Calculations on ZrCuP2 [P4/nmm, no. 129] with r²SCAN yield a V/N of 15.1 Å3/atom.
Calculations on Sc4TcGa [F-43m, no. 216] with r²SCAN yield a V/N of 20.4 Å3/atom.
With r²SCAN, we obtain for Pd16O [I-43m, no. 217] a V/N of 14.8 Å3/atom.
With HSEsol, we obtain for ScGaO3 [C2/m, no. 12] a V/N of 11.5 Å3/atom.